ordered In0.5Al0.25Ga0.25P0.5Sb0.5 (#6) by r²SCAN (remark: without LO-TO splitting) -> highest Γ-point phonon frequency 362 cm-1
Pb1 Se5 Sn4 (#87), pressurized to 2 GPa by r²SCAN -> V/N 26.8 Å^3/atom
ordered In0.25Ga0.5Al0.25P (#111) by r²SCAN -> length of lattice vector a 5.564 Å, c lattice constant 5.585 Å, density 3.890 g/cm³, average nearest-neighbor distance 2.397 Å, average distance d_avg from P to the 4 nearest atoms 2.414 Å
ordered In0.2Ga0.8P0.2As0.8 (#160), (0001) in-plane biaxial strain of +1.5% by HSE (remark: without LO-TO splitting) -> highest Γ-point phonon frequency 362 cm-1
Al1 Hf1 Ir1 Mg1 (#216), at the lattice parameters of MgHfIrGa by GGA-PBEsol (remark: without LO-TO splitting) -> highest Γ-point phonon frequency 331 cm-1
Cu3 Sn1 (#139) by GGA-PBEsol -> formation energy per atom 0.02 eV/atom [measured: Cu3 Sn1 (phase not stated): formation enthalpy -8 kcal/mol (298 K)]
As4 B3 In1 (#115) by RPA@r2SCAN (remark: doubtful: it includes the strain energy of another functional's geometry) -> formation energy per atom 0.04 eV/atom
La2 Lu1 O3 (#164) by HSE -> density of states within about 0.2 eV of the Fermi energy 0.393 states/eV per atom
Ga1 In2 P1 Sb2 (#119) by r²SCAN -> length of lattice vector a 4.378 Å, c lattice constant 18.65 Å, density 5.332 g/cm³, average nearest-neighbor distance 2.632 Å
Fe5 Ni3 (#155) by r²SCAN -> magnetization M 2.09 μB/atom [measured: Fe0.625Ni0.375 (alloy): saturation moment per atom 1.914 μB (2 K, mean moment, mainly fcc)]
Ag1 Au1 Ca2 Se2 Te4 Y2 (#38) by HSE (remark: doubtful: it includes the strain energy of another functional's geometry) -> formation energy per atom -1.41 eV/atom
Be1 Na1 Sb1 (#129) by GGA-PBEsol -> lowest optical phonon frequency at Γ (imaginary shown as negative) 16.38 cm-1
C2 In1 Sn1 Ti4 (#187) by DFT-LDA (remark: doubtful: it includes the strain energy of another functional's geometry) -> formation energy per atom -0.79 eV/atom
Be1 Bi2 K4 (#166) by GGA-PBEsol -> bulk elastic modulus 13 GPa
Sr5S4Se (C2/m) by PET-OMat-S (machine-learned potential) -> lowest optical phonon frequency at Γ (imaginary shown as negative) 76.17 cm-1, κ_l,avg (300 K) 5.265 W/(m·K), mean phonon thermal conductivity κ_ph at 300 K, excluding phonon-isotope scattering 5.308 W/(m·K)
Ca1 Cu1 La2 (#166) by PET-OMat-S (machine-learned potential) -> V/N 33.4 Å^3/atom